First-principles data

r2SCAN+rVV10 gives Zn/Hf co-substituted wurtzite AlN with cation-site fractions of 16.7% Zn and 16.7% Hf ((0001) thin film under +1% biaxial strain, one quasirandom Al₃₂Zn₈Hf₈N₄₈ supercell) a mean in-plane stress (tensile positive) of 3.3 GPa.
r2SCAN+rVV10 predicts that t-Hf₀.₅Zr₀.₅O₂:Ba (P42/nmc) with 3.12% Ba on the cation sublattice and 1.56% charge-compensating V_O on the O sublattice (-1% biaxial strain relative to the polar phase's (111) plane, lowest-energy orientation for this phase, one Zr₁₆Hf₁₅BaO₆₃ SQS cell) (remark: the tetragonal cell is distorted, and is tetragonal only on average) has a mean in-plane stress (tensile positive) of -1.5 GPa.